Cs2TeO2F4 (space group C2/m), neutral O vacancy, 36-atom cell, from the pure elements; DFT (r2SCAN); ΔE$_{f}$ 0.86 eV
Co2CuAl2 (space group R-3m), neutral Al vacancy, 35-atom cell, from the pure elements; DFT (r2SCAN); ΔE$_{f}$ 1.13 eV
Ag3 Mg4 Pd2 (space group P$\bar{3}$m1, trigonal); DFT (PBEsol); min. optical phonon freq. at Γ (imag. as negative) 62.06 1/cm
Fe5 Si3 (space group P6$_{3}$/mcm, hexagonal); DFT (PBEsol); D(E) averaged from about 0.4 eV below to about 0.4 eV above E$_{F}$ 0.912 states/eV per atom; electron spin polarization in an energy window around E$_{F}$ -31.26 %; largest atomic spin magnetic moment 1.699 μ_B; vs measured: ordered moment 1.05 μB (Mn5Si3 type, for Fe, one of two inequivalent Fe sites)
Ga1 Pd1 Rh1 Ti1 (space group I$\bar{4}$m2, tetragonal), In at the Ga position, 1 in 8; rMS-RPBEl (remark: doubtful: it includes the strain energy of another functional's geometry); ΔE$_{sub}$ 0.82 eV
Al1 B2 Ga2 P5(010) slab (space group Cm, monoclinic), 7.1 Å film; MS1; E$_{vac}$ − E$_{VBM}$ 5.68 eV
C1 La2 Mg1 Mn1 (space group P4/mmm, tetragonal), N at the C position, 1 in 6; hybrid DFT (HSE06) (remark: doubtful: it includes the strain energy of another functional's geometry); ΔE$_{sub}$ -2.28 eV
Ga2 Ti1 Zr2 (space group P4/mbm, tetragonal); DFT (LDA); magnetic moment per atom 0.20 Bohr magnetons per atom
Ge2 Hf1 Ir1 Ni2 (space group P4mm, tetragonal); PBEsol+DMFT; calculated bandgap 0.00 eV
H1 N1 Sr1 (space group Cmcm, orthorhombic); hybrid DFT (HSE06); calculated bandgap 2.36 eV
Nb1 Pd1 Ta1(100) slab (space group P4/nmm, tetragonal), 4.9 Å film; HSEsol+SOC; D(E) averaged from about 0.2 eV below to about 0.2 eV above E$_{F}$ 0.784 states/eV per atom
Cr5 Rh1 (space group P4/mmm, tetragonal), Mo at the Cr position (13-fold site), 1 in 20; r2SCAN+rVV10 (remark: doubtful); D(E) averaged from about 0.4 eV below to about 0.4 eV above E$_{F}$ 0.604 states/eV per atom; electron spin polarization in an energy window around E$_{F}$ 65.91 %; total magnetization of the cell 12.43 μ_B; largest atomic spin magnetic moment 2.898 μ_B
Ca2 Co1 In8 (space group P4/mmm, tetragonal), neutral In vacancy defect (site 1 of 3), 33-atom cell, from the pure elements; DFT (r2SCAN) (remark: doubtful); ΔE$_{f}$ 0.83 eV
Hf2 Ni1 P1 (space group P2$_{1}$/m, monoclinic); hybrid DFT (HSE06); calculated bandgap 0.00 eV
Fe1 Hf2 N2 (space group I4/mmm, tetragonal); hybrid DFT (HSE06); magnetic moment per atom 0.31 Bohr magnetons per atom
Mo1 W2, (101)-oriented film, about 12 Å thick ({310} on the underlying cubic axes), with Cr for the outermost W; optB86b-vdW; WF 4.28 eV